Computed values

[rev-vdW-DF2 on r2SCAN+rVV10 geometries] amorphous SnO2, reaction Sn-O + CH3OH → Sn-OCH3 + H-O of one molecule with one Sn-O bond, at one 1.92 Å bond picked for a low transition state, with the attacked Sn bonded to 6 O, and the leaving O to 2 Sn at an angle of 140° to the bond (remark: not checked against measurements; a learned potential made the glass; other bonds change too; the search is unsure in glasses with a metal): E(pre-reaction complex) − E(empty glass) − E(free molecule) = 0.88 eV
[hybrid DFT (HSE06)] Ga3AlP4 (space group P-43m), Pt on Al's site, an ordered alloy (remark: a lower state may be missing; a charge may not be stable): 0–0 transition energy for electron capture starting from charge state 0 = 1.38 eV, Franck–Condon shift for electron capture at charge 0 = 0.21 eV, avg. phonon energy (e⁻ capture at q = 0) = 30 meV, lower limit of the Huang-Rhys parameter for electron capture at q = 0 = 7.1, classical electron capture barrier ΔE_b (initial charge 0) = 1.62 eV, luminescence band maximum for radiative capture of an electron by the defect with charge 0 = 1.17 eV
[a mean-field microkinetic model on r2SCAN+rVV10//rev-vdW-DF2 (worse than guessing on published processes)] thermal ABC-type ALD of Mo₅Si₃ (A = MoBr₄, B = SiHCl₃, C = H₂) on Si-terminated Mo₅Si₃(110), doses: 10 Pa for 2 s then 100 Pa for 10 s then 100 Pa for 10 s, with 5 s purges (remark: this model missed its lab check; growth from the precursor alone may be false; some by-products' volatility is assumed; no growth of Mo5Si3; that may be false, as this functional puts deposition too far uphill; the outcome rests on a by-product's vapour pressure, which is very unsure): net Mo atom uptake per ALD cycle at 400 °C = 0.018 atoms/nm², net Si atom uptake per ALD cycle at 400 °C = 0.030 atoms/nm²
[RPBE//rev-vdW-DF2] SiCl₂OCH₃* → CH₃O* + SiCl₂* step on the Si-terminated ZrSi₂(021) slab (bulk axes ordered c < a < b) (remark: not checked against measurements): reaction energy E_rxn, non-interacting separate adsorbates = -0.22 eV
[r2SCAN on HSE06 geometries] β-gallium oxide, Fe_Ga-Mg_Ga, charge -1, spin 5/2, on the Ga site with 6 O at a mean 2.00 Å and the Ga site with 6 O at a mean 2.00 Å, about C1 symmetry, nucleus: O with 3 Ga at 1.85 to 2.09 Å and 1 Fe at 2.07 Å, 2.07 Å from the atom with the most spin: ¹⁷O quadrupole coupling constant = -2.74 MHz, spin-up minus spin-down electron count in the atom's Voronoi cell = 0.091 electrons
[DFT (r2SCAN)] excess Nb atom in non-crystalline Ru₅₀Ti₅₀, seeded in the largest open-volume sites and relaxed, site-averaged (remark: a learned potential made the glass): Nb Bader charge at the local minimum = 0.61 e, atoms-in-molecules (AIM) volume of Nb at its stable site = 16.2 Å³, magnetic moment of Nb at rest = 0 μ_B, d_NN of Nb at its relaxed site = 2.47 Å
[rev-vdW-DF2] α-cristobalite SiO₂(101) with a single-silanol density of 4.9 nm⁻², band of the C-H stretch of CH2 bonded to C and N (the lower in wavenumber of 2 such; 3 modes per cell) at the reacting site after the step O-H* + Hf(NEt2)4 → O-Hf(NEt2)3* + HNEt2, A_cell = 1.6 nm² (remark: such values missed their lab check in r2SCAN+rVV10; the product may have lower forms): harmonic vibrational frequency (intensity-weighted average) = 2844 1/cm
[hybrid DFT (HSE06)] Ge dangling bond back-bonded to two Ge and one O near the HfO₂/Ge(001) interface, 0.4 Å into the Ge from interface 2, the lower (001) face of Ge against HfO2, total charge 0, reaction: Ge• + H2O → Ge-OH + H (remark: one path at one site in one model; the start was held apart, and is no minimum; the released atom ends up bonded, not free; may include a change elsewhere in the stack; the path dips below its start; not checked against measurements): relative energy of the initial state (zero: separated neutral dangling bond and H₂O gas molecule) = 0.12 eV
[r2SCAN on HSE06 geometries] 4H-SiC (space group P63mc), vanadium (V, which isn't a vacancy) on Si's site next to a vacancy of C, 4H polytype, charge +1, spin 1, on the hexagonal site of C and the hexagonal site of Si, about C3v symmetry: N↑ − N↓ summed over all C atoms = 0.10 electrons, N↑ − N↓ summed over all Si atoms = 0.28 electrons, N↑ − N↓ summed over all V atoms = 1.62 electrons
[PBEsol ΔSCF on r2SCAN geometries] 2H-tungsten disulfide (space group P6₃/mmc, No. 194), Cl_S-Ta_W, 2H polytype, at the measured lattice, charge 0, atom: Cl with 2 W at 2.47 Å, 1 Ta at 2.50 Å and 4 S at 3.14 to 3.17 Å, part of the defect (remark: such values missed their lab check, which had only other elements): Cl 2p binding energy minus that of chlorine substituting for sulfur in charge state +1 = -0.56 eV
[r2SCAN+rVV10] otherwise H-terminated Ge(110), reaction F* + H* → HF(g) (recombinative desorption) at two bonded surface atoms (Ge-F and Sn-H), lateral cell area of 1.36 nm²: zero-point energy correction to the activation energy = -0.07 eV, zero-point correction to ΔE_rxn, to the separated products = 0.01 eV
[rev-vdW-DF2] COD overlayer on Rh(100), 1.82 nm² cell, cod: 1,5-cyclooctadiene (remark: not checked against measurements; a forced packing, past saturation): average adsorption energy per adsorbate at a coverage of 4.4 nm⁻² (negative if bound) = -0.32 eV, average adsorption energy per adsorbate at a coverage of 5.0 nm⁻² (negative if bound) = 0.83 eV
[LAK on r2SCAN geometries] amorphous In-Ga-O with In:Ga = 1:5, O atom (bonded to 1 In and 2 Ga; 2.94 Å from the defect) at an O vacancy (charge +2; the missing O was bonded to 3 Ga; nearest metals Ga at 1.4 Å, Ga at 2.2 Å, Ga at 2.4 Å, Ga at 3.4 Å and Ga at 3.5 Å) (remark: such values missed their lab check; a learned potential made the glass; the structure isn't a minimum in HSE06; includes a lasting rearrangement of the glass): ¹⁷O quadrupole coupling C_Q (eQV_zz/h) = 4.17 MHz
[HISS] oxygen interstitial near the heterointerface of an amorphous HfO₂ film on amorphous InGaZn₄O₇, in a-HfO₂, 1.6 Å from interface 2, bonded to 1 O when q = +2 and to 1 Hf + 1 In + 2 Zn when q = -2 (remark: one site in one model; shallow levels aren't counted; the defect moves or rebonds away from this site; its depth differs with its charge): equilibrium charge state for E_F = E_VBM of a-InGaZn₄O₇ = 2 e, most stable charge state when E_F lies at the CBM of a-InGaZn₄O₇ = -2 e
[DFT (r2SCAN)] melt-quenched amorphous InGaZnO₄ (quench rate 3 K/ps), Zn atom (bonded to 4 O; 3.03 Å from the defect) at an O vacancy (charge +2; the missing O was bonded to 1 Ga and 2 Zn; nearest metals Zn at 2.2 Å, Ga at 2.7 Å, Zn at 2.8 Å, Zn at 3.0 Å and Ga at 3.5 Å) (remark: not checked against measurements; a learned potential made the glass; includes a lasting rearrangement of the glass; without the cell's charged background, about 0.2 eV higher per unit of positive charge; with the core hole its sign may differ): ΔE_B(Zn 1s, initial state) with respect to the pristine-film Zn average = -0.10 eV, defect-induced initial-state shift in the Zn 1s binding energy of the same atom = 0.21 eV
[HSE06 on r2SCAN geometries] amorphous mixed oxide of indium, gallium and zinc in the atomic proportions 1:4:1, O atom (bonded to 1 In, 1 Ga and 1 Zn; 3.01 Å from the defect) at interstitial H (charge -1; as H on metal; nearest metals Zn at 1.7 Å, In at 1.8 Å, Ga at 2.8 Å, Ga at 2.9 Å and Ga at 3.4 Å) (remark: such values missed their lab check; a learned potential made the glass; usually not the lowest form at this charge): ¹⁷O quadrupole coupling C_Q (eQV_zz/h) = 4.96 MHz
[r2SCAN+rVV10] layered hexagonal AlN co-doped with 8.33 cat% Mg and 8.33 cat% Zr, held flat, wz (0001) in-plane lattice, ε_∥ = -2%, 1 SQS, Al₄₀Mg₄Zr₄N₄₈ (remark: not checked against measurements): energy relative to the wurtzite film = 473.3 meV per formula unit
[r2SCAN ΔSCF on r2SCAN+rVV10 geometries] pristine ruthenium (0001) substrate, Cl atom (bonded to Ta, and to 2 Ru of the surface; one of 2 alike) of intact adsorbed TaCl5, surface concentration Γ = 0.99 nm⁻² (remark: not checked against measurements): ΔE_B(Cl 2p3/2) + Φ(adsorbate-free surface), relative to the average over 5 Cl bonded to Ta in gaseous TaCl₅ = -1.98 eV, initial-state part of the Cl 2p3/2 shift (relative to Cl bonded to Ta in gaseous TaCl5, a mean over 5 such atoms, after adding the adsorbate-free surface's work function) = 0.69 eV, final-state (screening) part of the Cl 2p3/2 shift (relative to Cl bonded to Ta in gaseous TaCl5, a mean over 5 such atoms, after adding the adsorbate-free surface's work function) = -2.67 eV
[rev-vdW-DF2] H elimination from SiH₃N(C(CH₃)(NCH(CH₃)₂))(CH(CH₃)₂)* on Ni/Si-terminated NiSi(010), lattice axes ordered b < a < c, yielding SiH₂N(C(CH₃)(NCH(CH₃)₂))(CH(CH₃)₂)* + H*: Si-H separation at the saddle point for the dissociating bond = 2.08 Å, modulus of the imaginary harmonic frequency of the transition structure on a rigid slab = 393 1/cm, q_ads(TS), net Bader charge = -1.09 e, zero-point vibrational energy correction to the forward reaction barrier = -0.04 eV
[DD-RSH-CAM] 2H-molybdenum diselenide, I_Se defect (remark: not converged with the cell's size; this method missed its lab check on levels): zero-phonon line for hole capture in charge state 0 = 0.90 eV, relaxation energy for hole capture in charge state 0 = 0.12 eV, average vibrational quantum for hole capture by a center of charge 0 = 27 meV, lower bound on the Huang–Rhys factor S for hole capture in charge state 0 = 4.4, classical hole capture barrier (q = 0) = 1.28 eV, emission peak energy for radiative hole capture in charge state 0 = 0.78 eV
[r2SCAN+rVV10 with HSE06 band edges] cubic ordered Mg₀.₇₅Cd₀.₂₅Te (space group P-43m, No. 215), La_Mg defect, alloy with ordered site occupancies (remark: a further charge may be stable; this method missed its lab check): upper limit of the stable charge-state range = 1 e, lower limit of the stable charge states = 0.00 e
[ωB97X-D3(BJ)] gaseous W(CH3S)F5: permanent electric dipole moment (μ) = 3.46 D
[r2SCAN+rVV10] regular Si–O bond near the SiO₂/4H-SiC interface on the polar faces, 0.1 Å into the amorphous SiO2 from interface 1, the Si face, (0001), of 4H-SiC against SiO2, total charge 0, reaction: Si-O + H2O → Si-OH + H-O (remark: one path at one site in one model; the bonds that change differ from those named; the climb out of an intermediate well exceeds this barrier; more than one step, with one saddle converged; not checked against measurements): back-reaction barrier, E_b,rev = 0.17 eV
[transition-state theory on r2SCAN+rVV10] clean AlN(000-1)-2×2 with Al adatoms, reaction B(C2H5)3(g) → B(C2H5)2* + C2H5* (dissociative adsorption; B(C2H5)2 goes to the N rest atom and C2H5 to the Al adatom) at an adatom and the nearest rest atom (bare Al and bare N), 1.00 nm² cell (remark: this method missed its lab check on barriers): log10 of the rate coefficient in s⁻¹ for crossing the barrier out of the adsorbed state at 1100 °C = 11.6, log10 of the rate coefficient in s⁻¹ for crossing the barrier out of the adsorbed state at 1350 °C = 11.9, log10 of the rate coefficient in s⁻¹ for crossing the barrier out of the adsorbed state at 1600 °C = 12.1